First-principles data

Ba-doped Sr3Ti2O7 (Ruddlesden-Popper phase, 4 Sr replaced per 2 formula units), lowest arrangement found, stress-free, space group I4/mmm, the ideal Ruddlesden-Popper cell's axes a ≤ b | DFT-LDA (remark: the same calculation in PBEsol on the r2SCAN+rVV10 structure missed its lab check) | optical relative permittivity parallel to a 5.71 | high-frequency dielectric constant along b 5.71 | optical dielectric constant along the c axis 5.45
beta-N4Si3, Fe at an interstitial site (Fe_i), +1 charge state with 3 unpaired e⁻ | DFT (PBEsol) | smallest eigenvalue of the on-site force-constant matrix of Fe 3.3 eV/Å² | intermediate principal value of the onsite force-constant tensor Φ_ii of the iron atom 3.3 eV/Å² | largest eigenvalue of the on-site force-constant matrix of Fe 3.7 eV/Å²